DFT results

r2SCAN with HSE06's shift run on amorphous Al0.4Hf0.38Si0.22O1.24N0.37 (remark: a learned potential made the glass) finished: calculated Tauc optical gap = 4.34 eV, refractive index at 633 nm = 1.964
r2SCAN meta-GGA run on amorphous In52Al35Ga8Zn5 oxide (remark: a learned potential made the glass) finished: ε(0) = 11.8
r2SCAN+rVV10 run on amorphous Zn76Al12In12 oxide (remark: a learned potential made the glass) finished: mass density = 5.401 g/cc, Young's modulus (Y) = 98.6 GPa, mean cationic coordination number ⟨CN⟩ = 4.29, mean bond distance = 1.984 Å, formation energy per atom (E_form) = -1.81 eV per atom
r2SCAN meta-GGA run on amorphous Si0.68Al0.32O1.23N0.41 (remark: a learned potential made the glass) finished: ε(0) = 6.42
r2SCAN with HSE06's shift run on amorphous Ta2O5–SiO2–La2O3 (41.7 mol% Ta2O5, 48.5 mol% SiO2, 9.8 mol% La2O3) (remark: a learned potential made the glass) finished: calculated Tauc optical gap = 4.91 eV, refractive index at 633 nm = 1.918
r2SCAN+rVV10 run on amorphous Al0.67B0.33O1.02N0.32 (remark: a learned potential made the glass) finished: mass density = 2.747 g/cc, Young's modulus (Y) = 128 GPa, mean cationic coordination number ⟨CN⟩ = 3.93, mean bond distance = 1.720 Å, formation energy per atom (E_form) = -2.50 eV per atom
r2SCAN meta-GGA run on amorphous In2O3–SnO2–SiO2 (42.9 mol% In2O3, 34.3 mol% SnO2, 22.9 mol% SiO2) (remark: a learned potential made the glass) finished: ε(0) = 12.9
r2SCAN meta-GGA run on amorphous Zn62Ga22In16 oxide (remark: a learned potential made the glass) finished: ε(0) = 13.9